Calculated properties

InBi (space group P4/nmm), Lu substituting for In, 6.25% Lu; HSE12s; mean density of states in a window of roughly ±0.4 eV centred on E<sub>F</sub>: 0.266 states/eV per atom
tetragonal TaRhNiCu (space group No. 119); PBEsol; mean density of states in a window of roughly ±0.4 eV centred on E<sub>F</sub>: 0.454 states/eV per atom
tetragonal V<sub>5</sub>S<sub>4</sub> (space group No. 87); optB86b-vdW; mean density of states in a window of roughly ±0.4 eV centred on E<sub>F</sub>: 0.653 states/eV per atom
InB4P5 (space group Imm2), Cd substituting for In, 1 in 5; r2SCAN+SOC; mean density of states in a window of roughly ±0.4 eV centred on E<sub>F</sub>: 0.085 states/eV per atom
orthorhombic NiP<sub>2</sub> (space group No. 58), Ag<sub>Ni</sub> center, 25% Ag doping; PBEsol; mean density of states in a window of roughly ±0.4 eV centred on E<sub>F</sub>: 0.355 states/eV per atom
triclinic Y<sub>3</sub>NiAl<sub>3</sub> (space group No. 2), neutral V<sub>Al</sub> center (next to 2 Al and 3 Ni), 28-atom supercell; HSE06; mean density of states in a window of roughly ±0.4 eV centred on E<sub>F</sub>: 0.613 states/eV per atom
InGa2Sb3 (space group C2); BEEF-vdW; mean density of states in a window of roughly ±0.4 eV centred on E<sub>F</sub>: 0.388 states/eV per atom
rhombohedral Mg<sub>2</sub>Zn<sub>3</sub>Al (space group No. 166), Cu<sub>Zn</sub> center, substituted fraction x = 1/12; optPBE-vdW; mean density of states in a window of roughly ±0.4 eV centred on E<sub>F</sub>: 0.336 states/eV per atom
SrCu (space group Pnma), neutral Sr vacancy (site 2 of 2), 32-atom cell; r²SCAN; mean density of states in a window of roughly ±0.4 eV centred on E<sub>F</sub>: 0.535 states/eV per atom
monoclinic Ba<sub>2</sub>Mg<sub>2</sub>Ga (space group No. 15), neutral Ga<sub>Mg</sub> center, 40-atom supercell; HSE06; mean density of states in a window of roughly ±0.4 eV centred on E<sub>F</sub>: 0.519 states/eV per atom
triclinic Zr<sub>2</sub>Ni<sub>2</sub>P<sub>3</sub> (space group No. 2), Al<sub>Ni</sub> center (site 1 of 2), substituted fraction x = 1/8; HSE12s; mean density of states in a window of roughly ±0.4 eV centred on E<sub>F</sub>: 0.271 states/eV per atom
tetragonal FeCo<sub>2</sub>PdNi<sub>4</sub> (space group No. 115), neutral V<sub>Pd</sub> center, 32-atom supercell; PBEsol; mean density of states in a window of roughly ±0.4 eV centred on E<sub>F</sub>: 1.159 states/eV per atom; spin polarization ratio near the Fermi energy: -62.01 %; total spin magnetic moment of the cell: 35.61 Bohr magnetons; maximum local spin moment: 2.701 Bohr magnetons
orthorhombic Mo<sub>3</sub>W<sub>5</sub>Cr (space group No. 44); LDA; mean density of states in a window of roughly ±0.4 eV centred on E<sub>F</sub>: 0.607 states/eV per atom
cubic Ba<sub>2</sub>YHfO<sub>6</sub> (space group No. 225), neutral V<sub>Ba</sub> center, 40-atom supercell; PBEsol; mean density of states in a window of roughly ±0.4 eV centred on E<sub>F</sub>: 0.914 states/eV per atom
tetragonal Y<sub>2</sub>Pd<sub>4</sub>Ga<sub>3</sub>Ge (space group No. 115); BEEF-vdW; mean density of states in a window of roughly ±0.4 eV centred on E<sub>F</sub>: 0.518 states/eV per atom
hexagonal TiMo<sub>3</sub>C<sub>2</sub>N<sub>2</sub> (space group No. 187); rMS-RPBEl; mean density of states in a window of roughly ±0.4 eV centred on E<sub>F</sub>: 0.512 states/eV per atom
tetragonal Cu<sub>2</sub>NiAsS<sub>4</sub> (space group No. 121); SG4; mean density of states in a window of roughly ±0.4 eV centred on E<sub>F</sub>: 0.569 states/eV per atom
HfTiTe4 (space group P-3m1), I substituting for Te (site 2 of 4), 1 in 24; HSE06+D3(BJ); mean density of states in a window of roughly ±0.4 eV centred on E<sub>F</sub>: 0.314 states/eV per atom
A15 V<sub>3</sub>Ge (space group No. 223), Sn<sub>V</sub> center, substituted fraction x = 1/24; rev-vdW-DF2; mean density of states in a window of roughly ±0.4 eV centred on E<sub>F</sub>: 1.002 states/eV per atom
tetragonal Ba<sub>4</sub>ZnAl (space group No. 123), neutral V<sub>Zn</sub> center, 24-atom supercell; HSEsol; mean density of states in a window of roughly ±0.4 eV centred on E<sub>F</sub>: 0.867 states/eV per atom
epsilon-Co<sub>3</sub>N, H<sub>N</sub> center, substituted fraction x = 1/6; WC; mean density of states in a window of roughly ±0.4 eV centred on E<sub>F</sub>: 1.196 states/eV per atom; spin polarization ratio near the Fermi energy: -47.08 %; total spin magnetic moment of the cell: 17.73 Bohr magnetons; maximum local spin moment: 1.347 Bohr magnetons
monoclinic Sc<sub>2</sub>Al<sub>3</sub>Ge<sub>2</sub> (space group No. 12); r2SCAN+SOC; mean density of states in a window of roughly ±0.4 eV centred on E<sub>F</sub>: 0.294 states/eV per atom
orthorhombic WRuIr<sub>2</sub>O<sub>8</sub> (space group No. 35); r²SCAN; mean density of states in a window of roughly ±0.4 eV centred on E<sub>F</sub>: 0.445 states/eV per atom
orthorhombic PbO<sub>2</sub> (space group No. 62), Co<sub>Pb</sub> center, substituted fraction x = 1/8; r²SCAN; mean density of states in a window of roughly ±0.4 eV centred on E<sub>F</sub>: 0.109 states/eV per atom; spin polarization ratio near the Fermi energy: -64.99 %; total spin magnetic moment of the cell: 1.094 Bohr magnetons; maximum local spin moment: 0.781 Bohr magnetons
In2Al2NAs3 (space group Amm2), Cd substituting for In (next to 2 As and 2 N), 12.5% Cd; r²SCAN; mean density of states in a window of roughly ±0.4 eV centred on E<sub>F</sub>: 0.238 states/eV per atom
orthorhombic VMo<sub>11</sub> (space group No. 71); HSEsol; mean density of states in a window of roughly ±0.4 eV centred on E<sub>F</sub>: 0.432 states/eV per atom
tetragonal IrRhCo<sub>2</sub> (space group No. 119), neutral V<sub>Ir</sub> center, 36-atom supercell; r²SCAN; mean density of states in a window of roughly ±0.4 eV centred on E<sub>F</sub>: 1.085 states/eV per atom; spin polarization ratio near the Fermi energy: -23.86 %; total spin magnetic moment of the cell: 45.67 Bohr magnetons; maximum local spin moment: 2.127 Bohr magnetons
hexagonal BaMg<sub>6</sub>Ag<sub>4</sub> (space group No. 187); MGGAC; mean density of states in a window of roughly ±0.4 eV centred on E<sub>F</sub>: 0.521 states/eV per atom
Ta5W3 (space group P4/mmm), Zr substituting for Ta (site 3 of 3), 1 in 20; r²SCAN; mean density of states in a window of roughly ±0.4 eV centred on E<sub>F</sub>: 0.919 states/eV per atom
Sc2CrIr5B2 (space group P4/mbm); N12; mean density of states in a window of roughly ±0.4 eV centred on E<sub>F</sub>: 0.501 states/eV per atom; spin polarization ratio near the Fermi energy: 60.98 %; maximum local spin moment: 2.381 Bohr magnetons
cubic TiOsRuSi (space group No. 216), B<sub>Si</sub> center, substituted fraction x = 1/8; PBEsol; mean density of states in a window of roughly ±0.4 eV centred on E<sub>F</sub>: 0.219 states/eV per atom
orthorhombic LaCoAl (space group No. 57), Rh<sub>Co</sub> center, substituted fraction x = 1/8; r2SCAN-L; mean density of states in a window of roughly ±0.4 eV centred on E<sub>F</sub>: 0.740 states/eV per atom